We ran DFT-r2SCAN on monoclinic CoNa₂O₃ [Cc] and found that its maximum on-site magnetic moment is 1.98 Bohr magnetons, its volume magnetization μ0M is 0.00 T and its energetic preference for ferromagnetism over the lowest-lying alternative ordering is -5 meV per magnetic atom.
When trigonal Co₂Sr₂Cs₂O₇ [P3̄1m] is calculated with r²SCAN+U, the maximum on-site magnetic moment is 2.96 Bohr magnetons, the volume magnetization μ0M is 0.00 T and the energetic preference for ferromagnetism over the lowest-lying alternative ordering is -159 meV per magnetic atom.
When monoclinic Mn₂Na₃SbO₆ [C2/m] is calculated with r²SCAN+U, the maximum on-site magnetic moment is 4.26 Bohr magnetons, the volume magnetization μ0M is 0.00 T and the energetic preference for ferromagnetism over the lowest-lying alternative ordering is -18 meV per magnetic atom.
We ran r²SCAN+U on rhombohedral Ni₂Ba₆O₉ [R3̄] and found that its maximum on-site magnetic moment is 1.85 Bohr magnetons, its volume magnetization μ0M is 0.00 T and its energetic preference for ferromagnetism over the lowest-lying alternative ordering is -4 meV per magnetic atom.
We ran DFT-r2SCAN on hexagonal VCsI₃ [P6₃/mmc] and found that its maximum on-site magnetic moment is 2.63 Bohr magnetons, its volume magnetization μ0M is 0.00 T and its energetic preference for ferromagnetism over the lowest-lying alternative ordering is -71 meV per magnetic atom. As measured, VCsI3 (P63/mmc) has an ordered moment of 1.64 μB (CsNiCl3 type, for V, neutron diffraction).
When cubic VCrSr₂O₆ [Fm3̄m] is calculated with DFT-HSE06, the maximum on-site magnetic moment is 2.35 Bohr magnetons, the volume magnetization μ0M is 0.00 T and the energetic preference for ferromagnetism over the lowest-lying alternative ordering is -42 meV per magnetic atom.
We ran DFT-r2SCAN on triclinic ordered Na₁.₅Li₀.₅CoO₃ [P1] and found that its maximum on-site magnetic moment is 2.80 Bohr magnetons, its volume magnetization μ0M is 0.00 T and its energetic preference for ferromagnetism over the lowest-lying alternative ordering is -300 meV per magnetic atom.
We ran DFT-r2SCAN on KCu4(PO4)3 [P-1] and found that its maximum on-site magnetic moment is 0.71 Bohr magnetons, its volume magnetization μ0M is 0.00 T and its energetic preference for ferromagnetism over the lowest-lying alternative ordering is -10 meV per magnetic atom.
When KMo2Br5F2 [C2] is calculated with DFT-r2SCAN, the maximum on-site magnetic moment is 1.66 Bohr magnetons, the volume magnetization μ0M is 0.00 T and the energetic preference for ferromagnetism over the lowest-lying alternative ordering is -78 meV per magnetic atom.
When monoclinic Ga₂Zn₁₁Fe [C2/m] is calculated with DFT-PBE, the maximum on-site magnetic moment is 0.72 Bohr magnetons, the volume magnetization μ0M is 0.00 T, the unsigned degree of spin polarisation at EF is 0.0 % and the energetic preference for ferromagnetism over the lowest-lying alternative ordering is -15 meV per magnetic atom.
We ran r²SCAN+rVV10 on hexagonal NiLiI₃ [P6₃22] and found that its maximum on-site magnetic moment is 1.42 Bohr magnetons, its volume magnetization μ0M is 0.00 T and its energetic preference for ferromagnetism over the lowest-lying alternative ordering is -18 meV per magnetic atom.
When La2Co17 [R-3m] is calculated with DFT-PBE, the maximum on-site magnetic moment is 1.74 Bohr magnetons, the volume magnetization μ0M is 1.19 T, the unsigned degree of spin polarisation at EF is 73 % and the energetic preference for ferromagnetism over the lowest-lying alternative ordering is 219 meV per magnetic atom.
We ran DFT-r2SCAN on monoclinic FeMn₃C₂ [Pm] and found that its maximum on-site magnetic moment is 2.55 Bohr magnetons, its volume magnetization μ0M is 1.88 T, its unsigned degree of spin polarisation at EF is 23 % and its energetic preference for ferromagnetism over the lowest-lying alternative ordering is 43 meV per magnetic atom.
We ran DFT-r2SCAN on Fe4CoIr3 [Im-3m] and found that its maximum on-site magnetic moment is 3.31 Bohr magnetons, its volume magnetization μ0M is 1.96 T, its unsigned degree of spin polarisation at EF is 78 % and its energetic preference for ferromagnetism over the lowest-lying alternative ordering is 26 meV per magnetic atom.
When monoclinic Mn₃O₄F [C2/c] is calculated with r²SCAN+U, the maximum on-site magnetic moment is 3.34 Bohr magnetons, the volume magnetization μ0M is 0.00 T and the energetic preference for ferromagnetism over the lowest-lying alternative ordering is -17 meV per magnetic atom.
We ran DFT-r2SCAN on rhombohedral Tl₂Yb₃Gd₃N [R3m] and found that its maximum on-site magnetic moment is 7.07 Bohr magnetons, its volume magnetization μ0M is 0.00 T, its unsigned degree of spin polarisation at EF is 0.0 % and its energetic preference for ferromagnetism over the lowest-lying alternative ordering is -29 meV per magnetic atom.
We ran DFT-r2SCAN on MnCo2Ga2 [P-3m1] and found that its maximum on-site magnetic moment is 3.45 Bohr magnetons, its volume magnetization μ0M is 0.00 T, its unsigned degree of spin polarisation at EF is 0.0 % and its energetic preference for ferromagnetism over the lowest-lying alternative ordering is -35.5 meV per magnetic atom.
We ran DFT-PBE on rhombohedral Y₂LaC [R3̄m] and found that its maximum on-site magnetic moment is 0.18 Bohr magnetons, its volume magnetization μ0M is 0.07 T, its unsigned degree of spin polarisation at EF is 5 % and its energetic preference for ferromagnetism over the lowest-lying alternative ordering is 1 meV per magnetic atom.
When Mn2C [Pnnm] is calculated with DFT-r2SCAN, the maximum on-site magnetic moment is 2.55 Bohr magnetons, the volume magnetization μ0M is 1.95 T and the unsigned degree of spin polarisation at EF is 13 %.
When Tl6VI8 [Fm-3m] is calculated with r²SCAN+U+rVV10, the maximum on-site magnetic moment is 2.73 Bohr magnetons, the volume magnetization μ0M is 0.00 T and the energetic preference for ferromagnetism over the lowest-lying alternative ordering is -1 meV per magnetic atom.
When MnCrO3 [Cc] is calculated with r²SCAN+U, the maximum on-site magnetic moment is 3.35 Bohr magnetons, the volume magnetization μ0M is 0.00 T and the energetic preference for ferromagnetism over the lowest-lying alternative ordering is -23 meV per magnetic atom.
When cubic manganese(II) oxide [P4̄3m] is calculated with r²SCAN+U, the maximum on-site magnetic moment is 4.10 Bohr magnetons, the volume magnetization μ0M is 0.87 T and the energetic preference for ferromagnetism over the lowest-lying alternative ordering is -395 meV per magnetic atom. In the lab, MnO (rock-salt, Fm-3m) shows an ordered moment of 4.7 μB (for Mn).
When orthorhombic chromium oxyhydroxide [Pmn2₁] is calculated with DFT-HSE06, the maximum on-site magnetic moment is 2.43 Bohr magnetons, the volume magnetization μ0M is 0.00 T and the energetic preference for ferromagnetism over the lowest-lying alternative ordering is -7 meV per magnetic atom.
When tetragonal europium(II) sulfate [I4̄] is calculated with r²SCAN+rVV10, the maximum on-site magnetic moment is 6.84 Bohr magnetons, the volume magnetization μ0M is 1.10 T and the energetic preference for ferromagnetism over the lowest-lying alternative ordering is 1 meV per magnetic atom.
When monoclinic FeNa₃OCl₄ [P2₁/m] is calculated with r²SCAN+U, the maximum on-site magnetic moment is 3.85 Bohr magnetons, the volume magnetization μ0M is 0.00 T and the energetic preference for ferromagnetism over the lowest-lying alternative ordering is -106 meV per magnetic atom.
We ran DFT-r2SCAN on Na2FeRuO6 [R3] and found that its maximum on-site magnetic moment is 2.17 Bohr magnetons and its volume magnetization μ0M is 0.00 T.
We ran DFT-r2SCAN on Na2GeOsO6 [P21/c] and found that its maximum on-site magnetic moment is 0.90 Bohr magnetons, its volume magnetization μ0M is 0.23 T, its unsigned degree of spin polarisation at EF is 100 % and its energetic preference for ferromagnetism over the lowest-lying alternative ordering is 22 meV per magnetic atom.
We ran DFT-PBEsol on VCrPt2 [P4/mmm] and found that its maximum on-site magnetic moment is 2.37 Bohr magnetons, its volume magnetization μ0M is 0.00 T, its unsigned degree of spin polarisation at EF is 0.0 % and its energetic preference for ferromagnetism over the lowest-lying alternative ordering is -276 meV per magnetic atom.
We ran DFT-PBE on trigonal Mn₂NiO₆ [P3̄1m] and found that its maximum on-site magnetic moment is 2.34 Bohr magnetons, its volume magnetization μ0M is 0.00 T and its energetic preference for ferromagnetism over the lowest-lying alternative ordering is -50 meV per magnetic atom.
When cubic Mn₄Cu₃CaO₁₂ [Im3̄] is calculated with PBE+U, the maximum on-site magnetic moment is 3.34 Bohr magnetons, the volume magnetization μ0M is 0.86 T, the unsigned degree of spin polarisation at EF is 77 % and the energetic preference for ferromagnetism over the lowest-lying alternative ordering is 31 meV per magnetic atom.
When Li2CrMoO4 [Imma] is calculated with r²SCAN+U, the maximum on-site magnetic moment is 2.45 Bohr magnetons, the volume magnetization μ0M is 0.00 T and the energetic preference for ferromagnetism over the lowest-lying alternative ordering is -150.8 meV per magnetic atom.
We ran r²SCAN+U on CuFe2(AsO4)2(OH)2 [P-1] and found that its maximum on-site magnetic moment is 3.96 Bohr magnetons, its volume magnetization μ0M is 0.00 T and its energetic preference for ferromagnetism over the lowest-lying alternative ordering is -20 meV per magnetic atom.